| Compound | Symmetry | Case | Theory | Remark | Result |
|---|---|---|---|---|---|
| WPd3 | I4/mmm | at 5 GPa | DFT (LDA) | - | computed band gap 0.0 eV |
| MgCd3S2Te2 | Cm | - | r²SCAN+D3(BJ) | doubtful: it includes the strain energy of another functional's geometry | formation energy -0.8 eV/atom |
| 4H-zinc sulfide | - | under uniaxial strain of +1% in the [0001] direction | DFT (LDA) | - | energy relative to the unstrained cell 0.688 meV/atom; uniaxial stress, positive in tension 1.386 GPa |
| YNi₂GeSb | I4mm, No. 107 | - | DFT (LDA) | - | lowest optical phonon at the zone centre (negative if imaginary) 35.73 cm⁻¹ |